Computed values

NH₂O⁻-mediated cleavage of the Si-O bond of Si(OH)₃-OH in water, associative pathway, 3 additional explicit waters, etchant concentration 1 mol/L; B3LYP-D4/C-PCM (remark: this method missed its lab check); free energy rise between the two structures that determine the ωB97M-V barrier (25 °C): 91.4 kJ/mol
Al-doped rutile TiO₂ with 2 Al replacing Ti and 1 O vacancy per 8 formula units, (110) film held at 50% of the full epitaxial strain for a RuO₂ substrate, most favorable configuration found, Cm (No. 8), ideal rutile coordinate system with a ≤ b; LDA (remark: not checked against measurements; undoped rutile TiO2 comes out much too soft; includes local shifts around the defects); average a-axis polar displacement of titanium atoms: 0.034 Å; average polar displacement of Ti along b: 0.034 Å; mean polar off-centring of titanium along the c axis: 0.057 Å; ionic polarisation (point-charge model, formal valences): 12.9 μC cm⁻²
gas-phase dissociative ionization e⁻ + PhNMe2 → C7H8N (SMILES C[N]c1ccccc1) + CH3⁺ + 2 e⁻, parent molecule: N,N-dimethylaniline; PBE0-D3(BJ)//ωB97X-D3(BJ); thermodynamic threshold energy at 0 K: 12.89 eV
Hf–N bond cleavage in Hf(OH)₃-NH₂ (a cluster model of an oxidized hafnium nitride surface) by HCl in aqueous solution, pathway with the new ligand coordinating to the metal first, 3 additional explicit waters, preformed etchant complex at 1 mol/L; ωB97M-V/SMD//B3LYP-D4 (remark: this method missed its lab check; includes the metal's uptake of water; the metal may hold too few waters); ΔG(separated reactants → reactant complex) at 25 °C: -172.9 kJ/mol; Gibbs energy of activation Δ‡G for TS1 measured from the isolated reactants (formation of the Hf-Cl bond, 25 °C): -132.4 kJ/mol; free energy at 25 °C of the intermediate with the bond unbroken and a new non-aqua ligand on the metal centre, relative to the isolated reactants: -169.8 kJ/mol; Gibbs free energy ΔG at 25 °C of the second transition state, in which the Hf–N bond breaks and H is transferred, referenced to infinitely separated reactants: -108.4 kJ/mol; ΔG(separated reactants → product complex) at 25 °C: -167.8 kJ/mol
bare (0001) face of ruthenium, reaction Ru(PhEt)(Et-chd) → Ru(PhEt)* + Et-chd* (Ru(PhEt)(Et-chd) = (1-ethyl-1,4-cyclohexadiene)(ethylbenzene)ruthenium) at a full inhibitor layer of 3-hexyne (bound by hexyne → C6H9* + ½ H2; 3.2 per nm²), 1.57 nm² surface unit cell, gas-phase pressure of 10 Pa; transition-state theory on rev-vdW-DF2//r²SCAN+rVV10 (remark: not checked against measurements; a structure isn't fully relaxed; from a constrained structure, not a true saddle; its electronic state is in doubt; the inhibitors move aside, over an unknown barrier; with estimated vibrations); Arrhenius activation energy at 250 °C, relative to the adsorbed state: 8.10 eV; log10 of the surface reaction rate constant relative to the adsorbed state, k in s⁻¹, T = 250 °C: -63.1; log10 of the reaction probability at 250 °C: -76.8
adsorbed Ta6 cluster on the basal plane of monolayer 1T-HfS₂, putative global minimum, unreacted with the surface; rev-vdW-DF2 (remark: the same calculation in r2SCAN+rVV10 missed its lab check; rests on an intact structure that is metastable against reacting with the surface); energy released per atom when isolated adatoms aggregate into the cluster (positive if exothermic): 0.72 eV; reaction energy for cluster(N) → cluster(N−1) + isolated adatom, all adsorbed: 1.36 eV; per-atom energy with the bulk metal as zero: 2.06 eV; Eb/n relative to isolated gas-phase atoms (positive = bound): 6.19 eV; reaction energy for dissociation into adsorbed fragments of 4 and 2 atoms: 3.65 eV
coincidence interface of Pnma NiSi(010) with two sheets of graphene, lattice-matched at 4:21 surface cells with a 12.6° twist, mismatch strain of 2.4% and 1% taken up by graphene; r2SCAN (remark: not checked against measurements; an idealized interface; a lower structure may exist); work of cleaving inside the NiSi, leaving its interfacial layer attached: 2.81 J m-2
gas-phase dissociative ionization e⁻ + Al(EtCp)Me → AlMe⁺ + EtCp + 2 e⁻; r²SCAN-D4//ωB97X-D3(BJ) (remark: not checked against measurements); thermodynamic threshold energy at 0 K: 9.71 eV
the gas-phase dissociative ionization e⁻ + BH(NEtMe) → B(NEtMe) + H⁺ + 2 e⁻; CCSD(T)//ωB97X-D3(BJ) (remark: not checked against measurements); thermodynamic threshold energy at 0 K: 16.50 eV
RhH(PF₃)₄(a) → RhH(PF₃)₃(a) + PF₃(a) on the rhodium (111) surface; RPBE//rev-vdW-DF2 (remark: an adsorbed state has a lower form, perhaps behind a barrier; no saddle was found on the path; the reactant is unbound in this method, so this means little); activation energy along the proposed path, from the adsorbed reactant: 0.00 eV
gas-phase dissociative electron attachment e⁻ + AlMe(OH)2 → Al(OH)2 + CH3⁻; CCSD(T)//ωB97X-D3(BJ) (remark: not checked against measurements); thermodynamic threshold energy at 0 K: 3.54 eV
oxygen interstitial (O_i) in low-density amorphous InGaZnO₄, density 4.75 g/cc, at a site where it rests at charge 0 as a peroxide ion, with O bonded to Zn at 1.96 Å, Ga at 2.13 Å, and O bonded to Zn at 2.02 Å, In at 2.16 Å; DD-PBE0 (remark: a learned potential made the glass; not checked against measurements, and a related check on crystals missed; a single hole may be bound too weakly; one site in one model); effective two-electron correlation energy (U_eff): 0.17 eV
polar orthorhombic (Pca21) ZrO2 with Al on 6.25% of the cation sites and F on 3.12% of the anion sites, stress-free, one quasi-random Zr30Al2O62F2 cell; r²SCAN+rVV10 (remark: not checked against measurements); unit-cell dimension a: 5.278 Å; unit-cell edge b: 5.042 Å; c-axis lattice parameter: 5.072 Å
the gas-phase reaction AlHEt2 → AlEt2 + H; r²SCAN-D4//PBE0-D3(BJ) (remark: not checked against measurements); bond dissociation enthalpy (BDE) at 298 K: 337.9 kJ/mol
clean α-Al₂O₃(0001) surface, Zr atom (bonded to 4 Cl, and to 3 O of the surface) of intact adsorbed ZrCl4, adsorbate coverage of 0.73 per nm²; r²SCAN on r²SCAN+rVV10 geometries (remark: less sure, as electrons probably drifted into a level that the hole pulls down); Zr Bader charge (core-hole state, incl. hole charge): 2.43 e; core-hole-induced increase in the adsorbate's Bader electron count (overestimates CT): 0.48
amorphous oxide with a metal composition of In:Ga:Zn = 2:1:1, O atom (bonded to 2 Ga and 2 Zn at 1.85 to 2.12 Å), melt-quench model no. 7, without defects; HSE06 on r²SCAN geometries (remark: such values missed their lab check; a learned potential made the glass); oxygen-17 quadrupolar coupling C_Q: -3.29 MHz
zinc-blende AlAs, nickel interstitial defect (Niᵢ); r2SCAN; nearest-neighbour Ni–As distance, charge state +1: 2.35 Å
2×1 reconstruction of the clean Si(001) surface, reaction H2O(g) → OH* + H* (dissociative adsorption) at the two atoms of one dimer (bare Ge and bare Ge), 2.36 nm² simulation cell; transition-state theory on HSE06-D3(BJ)//r²SCAN+rVV10 (remark: r2SCAN+rVV10 missed its lab check on barriers); base-10 logarithm of the per-site rate (s⁻¹, per free site) of barrier crossing from the gas at 1 Torr and 400 °C: 0.0; base-10 logarithm of the per-site rate (s⁻¹, per free site) of barrier crossing from the gas at 1 Torr and 600 °C: 0.6; base-10 logarithm of the per-site rate (s⁻¹, per free site) of barrier crossing from the gas at 1 Torr and 800 °C: 1.0; base-10 logarithm of the per-site rate (s⁻¹, per free site) of barrier crossing from the gas at 1 Torr and 1000 °C: 1.3
one Li adatom on freestanding intact graphene with the in-plane lattice expanded by 4% biaxially, at the energy maximum along the penetration reaction coordinate; r²SCAN+rVV10 (remark: the spin state depends on the k-mesh); site-projected moment of Li (Hirshfeld scheme): 0.00 μ_B; total magnetization: 0 μ_B
cubic IrAl (Pm3̄m, No. 221); RPBE on rescaled r²SCAN geometries (remark: not checked against measurements); bulk ballistic G/A along [11̄0] (T = 300 K): 0.321 ×10¹⁵ S/m²
Cl-covered Si(001)-2×1, reaction GeH4(g) + Cl* → GeH3* + HCl(g) (exchange with a surface group; the two bonds swap partners) at a surface Si atom, 2.36 nm² cell; ωB97M-V//r²SCAN+rVV10 with a CCSD(T) cluster correction (remark: not checked against measurements); pre-reaction adsorption energy, negative when bound: -0.15 eV; energy change on going from the separated reactants to the separated products: 0.37 eV; energy of the adsorbed products relative to the separated reactants, before desorption: 0.50 eV
isolated slab with 6 metal-atom layers built from bulk P21/c HfO₂ in the (100) orientation, 27 Å² surface cell, 2 O swapped for NH on each of the top and bottom faces; r²SCAN+rVV10 (remark: the same calculation in HSE06 missed its lab check; sensitive to the arrangement of H; the k-mesh can miss a band edge); depth of the bulk valence band maximum below the average of the two surface vacuum levels: 6.16 eV
gaseous diisopropylzinc (Zn(iPr)2), C atom (bonded to H, 2 C and Zn; one of 2 alike), gas phase, single molecule; PBEsol ΔSCF on r²SCAN+rVV10 geometries (remark: its lab check passed, but lacked some of these elements); vacuum-referenced C 1s core-level binding energy calibrated against one experimental peak: 289.62 eV; C 1s chemical shift referenced to the carbon atom bonded to 4 H in the free CH₄ molecule: -1.22 eV
Os (P63/mmc), free-standing 1.24 nm diameter [0001] nanowire, 37 atoms per repeat; r2SCAN; fractional coordination loss 1 − ⟨Z⟩/Z_bulk of the ideal cut (neighbors within 3.21 Å): 20 %; fraction of undercoordinated atoms in the ideal bulk-cut structure: 65 %